Calculated properties

## 4H-SiC, Ge_C center, Wyckoff 2b site, 4-fold coordinated by Si, mean neighbour distance 1.88 Å
DD-RSH-CAM results
nearest-neighbor Ge-Si distance (charge state +2): 2.20 Å
Ge displacement from the ideal lattice site, charge state +2: 0.06 Å
nearest-neighbor Ge-Si distance (charge state +1): 2.18 Å
Ge displacement from the ideal lattice site, charge state +1: 0.04 Å
nearest-neighbor Ge-Si distance (charge state 0): 2.17 Å
Ge displacement from the ideal lattice site, charge state 0: 0.00 Å